DFT results

MS-PBEl predicts that hexagonal intermetallic Sr2AgGa3 (P-6m2, hexagonal) has a density of states within about 0.2 eV of the Fermi energy of 0.721 states/eV per atom.
OFR2 predicts that Ta3NbW2Ag2 (Pmm2) has a density of states within about 0.2 eV of the Fermi energy of 0.877 states/eV per atom.
GGA-PBEsol predicts that orthorhombic intermetallic Sr2Ga2Al (Immm, orthorhombic) has a density of states within about 0.2 eV of the Fermi energy of 0.699 states/eV per atom, a G_Hill of 20.80 GPa, a polycrystalline Young's modulus (Hill) of 52.66 GPa, a polarization-averaged intraband plasma energy of 3.710 eV, a direction-averaged resistivity scaling figure of merit (ρ0λ) of 18.39 10⁻¹⁶ Ω m² and a Poisson's ratio (Voigt–Reuss–Hill average) of 0.266.
r²SCAN gives hexagonal intermetallic TiAuAl (P63/mmc, hexagonal) (remark: doubtful: the average over energy may be far from the value at the Fermi level itself, and can even change the other way) a density of states within about 0.2 eV of the Fermi energy of 0.865 states/eV per atom.
HSE06 predicts that CoPdPt2N (P4/mmm) has a density of states within about 0.2 eV of the Fermi energy of 0.329 states/eV per atom, a spin polarization around the Fermi energy of -26.86 % and a largest local spin magnetic moment μ_spin of 2.527 Bohr magnetons.
GGA-PBEsol predicts that Ag4OBrI (I4mm) has a density of states within about 0.2 eV of the Fermi energy of 0.124 states/eV per atom.
r²SCAN gives rhombohedral Rh4SiP (R-3m, rhombohedral) a density of states within about 0.2 eV of the Fermi energy of 0.449 states/eV per atom, a polarization-averaged intraband plasma energy of 7.143 eV, a basal-plane Drude plasma energy ħω_p of 7.031 eV, an ωp ∥ c of 7.361 eV, a direction-averaged resistivity scaling figure of merit (ρ0λ) of 7.649 10⁻¹⁶ Ω m² and a ρλ figure of merit for basal-plane transport of 7.900 10⁻¹⁶ Ω m².
r²SCAN predicts that tetragonal HfTi3CN3 (P4/mmm, tetragonal) has a density of states within about 0.2 eV of the Fermi energy of 0.378 states/eV per atom.
HSE06 predicts that tetragonal palladium gold gallium phosphide Pd4AuGaP (P4/mmm, tetragonal) (remark: doubtful) has a density of states within about 0.2 eV of the Fermi energy of 0.290 states/eV per atom.
r²SCAN predicts that rhombohedral intermetallic CaNi2Al (R-3m, rhombohedral) has a density of states within about 0.2 eV of the Fermi energy of 0.587 states/eV per atom, a mean Fermi velocity ⟨vF⟩ of 4.635 10⁵ m/s, a polarization-averaged intraband plasma energy of 5.277 eV, a basal-plane Drude plasma energy ħω_p of 6.174 eV, an ωp ∥ c of 2.704 eV and a direction-averaged resistivity scaling figure of merit (ρ0λ) of 10.48 10⁻¹⁶ Ω m².
mBEEF gives orthorhombic intermetallic WGa (Cmcm, orthorhombic) a density of states within about 0.2 eV of the Fermi energy of 0.609 states/eV per atom and a mean Fermi velocity ⟨vF⟩ of 5.069 10⁵ m/s.
OFR2 predicts that tetragonal barium copper antimonide BaCu2Sb2 (P4/nmm, tetragonal) has a density of states within about 0.2 eV of the Fermi energy of 0.353 states/eV per atom.
MGGAC gives K2CdF6 (Fm-3m) (on the lattice of Rb2CdF6) (remark: doubtful: a missing or small moment may come from starting with too little spin, or none) a density of states within about 0.2 eV of the Fermi energy of 0.993 states/eV per atom.
SOGGA predicts that Pd3Cu2Ge (Cmmm) (-1% uniaxial strain along [010]) has a density of states within about 0.2 eV of the Fermi energy of 0.260 states/eV per atom, an E(ε) − E(0) of 0.506 meV/atom and a σ (uniaxial, tension positive) of -1.260 GPa.
r²SCAN gives orthorhombic intermetallic NbZr3 (Pmm2, orthorhombic) a density of states within about 0.2 eV of the Fermi energy of 0.996 states/eV per atom, a mean Fermi velocity ⟨vF⟩ of 3.567 10⁵ m/s, a polarization-averaged intraband plasma energy of 4.487 eV and a direction-averaged resistivity scaling figure of merit (ρ0λ) of 11.40 10⁻¹⁶ Ω m².
r2SCAN+D3(BJ) predicts that orthorhombic intermetallic Al5Ga (Cmmm, orthorhombic) has a density of states within about 0.2 eV of the Fermi energy of 0.374 states/eV per atom.